First-principles data

rev-vdW-DF2//r2SCAN+rVV10 run on clean rutile TiO2(110) surface, etch step *OH + *OH → *O + H2O(g) (H2O forming from OH and a neighbouring OH; once the site has reacted with 2 HCl), 1.15 nm² cell (remark: not checked against measurements; sensitive to the slab's thickness; the initial surface may have a lower form) finished: overall reaction energy to the desorbed products = 1.90 eV, energy of reaction to the adsorbed products, desorption energy not included = 0.41 eV